First-principles data

Te-substituted 4H-SiC (P63mc, dopant concentration 3.8×10²⁰ cm⁻³, 0.781% of C positions), periodic array of neutral dopants, hexagonal site beside 4 Si, at the undoped r2SCAN lattice, site symmetry m, no SOC
functional: LAK on r²SCAN geometries
remark: not checked against measurements; another form is close in energy, and other methods may prefer it
ΔE of the fourth-lowest split CBM level relative to the undoped CBM: 0.158 eV
relative spectral weight of the fourth-lowest level of the split CB edge: 8 %